Computed values

With PBEsol on HSE06 geometries, we obtain for a defect pair of a H interstitial and a La substitutional on Zr in baddeleyite (ZrO2) (charge -1, spin 1/2, about C1 symmetry, nucleus: Zr with 7 O at 2.06 to 2.28 Å, 3.58 Å from the atom with the most spin) (remark: hardly checked against measurements for such a metal; this charge is never the stable one; much of the isotropic part may be the PAW potential's error; the isotropic part is numerically unsure by about 3 MHz; the orbital term is left out, and may be large; the isotropic part lacks core polarization) an isotropic component of the ⁹¹Zr hyperfine tensor of -8.57 MHz.
With PBEsol, we obtain for chlorine interstitial at a screw dislocation with Burgers vector b = 1/2⟨111⟩ in cubic Nb [Im-3m] (dislocation with b = 1/2⟨111⟩ lying along ⟨111⟩, defect–image distance 8.5 Å along the line) a shortest bond length of Cl at the dislocation core of 2.34 angstrom, a net charge of Cl at the dislocation core from Löwdin population analysis of 0.40 e, a core-centre distance of the minimum-energy site of 1.4 angstrom and an excess Voronoi cell volume at its preferred segregation site in the solute-free core of 2.1 %.
With HSE06, we obtain for interstitial Ni in Si2CN4 [Aea2] (remark: a lower state may be missing; the carriers may be the host's own; a charge may not be stable; this method missed its lab check) a lowest stable defect charge state of -3 e.
Calculations on In_i in amorphous CaMgSi2O6 (q = +1, ensemble mean over amorphous models, lowest-energy site in each) with r²SCAN (remark: a learned potential made the glass) yield a Bader effective charge of In, positive for electron loss of 0.81 e and a total spin magnetic moment of 0.0 μB.
With PBEsol, we obtain for randomly placed Cl atoms on Al sites in CuAl2 [I4/mcm] (11.9 per 100 lattice sites, or 18% of the Al sites) (remark: the lattice partly rebuilt itself on relaxing; a cell changed shape, which a film might not allow) a Fermi-level DOS per atom of 0.29 states/(eV atom).
Calculations on diffusion of the interstitial H along the coincidence interface of tetragonal MoSi2(110) with TiN(001) (6:12 surface unit cells, twist angle 1.7°, in-plane strain in TiN of 2.7% and -3.8%) with RPBE (remark: the same calculation in r2SCAN missed its lab check; an idealized interface) yield a defect segregation energy, E_seg, from the MoSi2 bulk to the boundary (negative for attraction) of -0.96 eV.
With r2SCAN+rVV10, we obtain for an F atom (bonded to Cl) of intact adsorbed ClF3 on surface-hydroxylated anatase TiO2(001) (4.7 OH_t/nm²) (coverage 0.78 × 10¹⁴ cm⁻²) (remark: the real surface's full reconstruction is left out; partly dissociated, with a bond stretched by over 18%) a F-Cl bond distance of 1.79 angstrom and a height relative to the topmost heavy atom of the surface before adsorption of 2.0 angstrom.
With r²SCAN, we obtain for an O atom (bonded to 2 Ga and 1 Zn; 3.76 Å from the defect) at an O vacancy (charge 0; the missing O was bonded to 3 Ga; nearest metals Ga at 1.5 Å, Ga at 1.6 Å, Ga at 2.8 Å, Ga at 3.1 Å and Ga at 3.7 Å) in non-crystalline Ga-Zn oxide of metal composition Ga:Zn = 5:1 (remark: such values missed their lab check; a learned potential made the glass) a C_Q(¹⁷O) of 4.66 MHz and an asymmetry parameter η of the electric field gradient tensor of 0.36.
With harmonic transition-state theory on rev-vdW-DF2, we obtain for Si2H6* dissociation to 2 SiH3* on Mo(110) pre-covered with 7.1 F atoms/nm² (1.12 nm² of surface per periodic cell) (remark: this method missed its lab check on clean surfaces' barriers; the layer rearranges into a higher form than its reference, and a lower one may exist; an adsorbed state may be short-lived; no saddle, and the path may rise further) a log10 of the reverse rate constant in s⁻¹ at 300 °C, per site at unit coverages of 12.1.
With ωB97M-V/C-PCM//B3LYP-D4, we obtain for the aqueous oxidation of the Ge-Ge bond of Ge(OGeH3)3-GeH3 (a cluster model of germanium under its native oxide) by HO2⁻ (explicit solvation by 3 extra waters, 1 molar etchant, oxidation in more than one elementary step) (remark: this method missed its lab check; probably too high, as this functional overestimates saddles with a long O-O bond) a ΔG‡ of TS2 measured from the separated reactants at 25 °C (Ge–O formation with Ge–Ge and O–O scission) of 65.4 kJ mol⁻¹.
Calculations on a C atom (bonded to H and 2 C; one of 4 alike) of intact adsorbed MgCp2 on clean GaN(10-10) surface (coverage 1.01 × 10¹⁴ cm⁻²) with PBEsol ΔSCF on r2SCAN+rVV10 geometries (remark: its lab check passed, but had no case like this; partly dissociated, with a bond stretched by over 18%) yield a C 1s core ionization energy (relative to the vacuum level of the surface with no adsorbate, calibrated using one experimental peak) of 289.51 eV.
With PBE0-D3(BJ)//ωB97X-D3(BJ), we obtain for the gas-phase ion-pair formation e⁻ + SeMe(NEt2) → SeMe⁻ + NEt2⁺ (rearranged) + e⁻ (remark: not checked against measurements) a thermochemical threshold Eth(0 K) of 5.45 eV.